DFT results

wurtzite ZnO, Mo substitutional on Zn, charge +2, spin 1, about C3v symmetry, nucleus: Zn with 4 O at 1.93 to 2.05 Å, 3.36 Å from the atom with the most spin, mean of 6 alike
functional: HSE06
remark: the isotropic part lacks core polarization
zinc-67 hyperfine interaction along the principal axis of weakest coupling: 1.45 MHz
principal component of A(⁶⁷Zn) with the second-largest absolute value: 1.54 MHz
largest-magnitude principal value of the ⁶⁷Zn hyperfine tensor: 1.95 MHz